Calculated properties

* BSeS [P-1], neutral Li_i, simulation box of 36 atoms: r²SCAN+D3(BJ) calculated widest band gap in the vicinity of the Fermi level 0.858 eV, calculated energy gap between occupied and unoccupied states 0.858 eV
* Pt14FeMo [P4/mmm], neutral Mo_Pt (site 3 of 5), 32-atom supercell, referenced to the pure elements: PET-OMat-S (machine-learned potential) formation energy -1.01 eV
* AuPt9Nb2 [P4/mmm], Ti_Nb, 1 out of 8: HSE06 (remark: doubtful: it includes the strain energy of another functional's geometry) substitutional energy -0.80 eV
* Al6AgNiRu2 [Amm2], neutral V_Ru (next to 1 Ag, 9 Al and 4 Ru), 30-atom supercell, referenced to the pure elements: OFR2 (remark: doubtful: it includes the strain energy of another functional's geometry) formation energy 1.87 eV
* BiSF [P63mc], (11-20) surface, 8.1 Å film: N12 electron affinity (EA) 3.30 eV
* AlN [P42/mnm], Ga_Al, 1 out of 32: GW (G0W0 from PBEsol) calculated widest band gap in the vicinity of the Fermi level 5.224 eV, calculated energy gap between occupied and unoccupied states 5.224 eV [expt.: undoped AlN (hexagonal): band gap = 6.2 eV (300 K, direct)]
* PtNbSi [Pnma], (010) surface, film thickness 3.8 Å: r²SCAN+SOC (remark: doubtful: it includes the strain energy of another functional's geometry) surface formation energy 2.31 J/m2
* GeSeTe [P21/m], 2D sheet, number of layers: 1: LDA electron affinity (EA) 4.59 eV
* NaCl-type SnTe, Ru_Sn, 1 out of 16: LDA (remark: doubtful: it includes the strain energy of another functional's geometry) substitutional energy 2.09 eV
* LiCl [P42/mnm], (001) surface, 11.8 Å film: r²SCAN ionization potential (IP) 7.71 eV
* Ca2SrTe3 [P-3m1], Sb_Te (next to 3 Ca and 3 Sr), 1 out of 12: r²SCAN (remark: doubtful: the moment doesn't fit the electron count, so bands are partly filled on this k-mesh) total spin magnetic moment of the cell 0.889 μ_B, maximum site-projected spin moment 0.417 μ_B
* TaCo2B4 [Immm]: HISS N(E) within ~0.2 eV of E_F 0.203 states/eV per atom
* K2Te3 [Pnma], Sr_K, 1 out of 16: r²SCAN+D3(BJ) substitutional energy -1.16 eV
* Mn5Si3-type Ti5Si3, Co_Si, 1 out of 12: r²SCAN N(E) within ~0.4 eV of E_F 0.734 states/eV per atom
* ordered Ta0.5Nb0.5Mo [P4/mmm]: r²SCAN E_f -0.17 eV atom⁻¹
* Rh2SmGe2 [I4/mmm], (100) surface, film thickness 4.1 Å: HISS calculated band gap 0.00 eV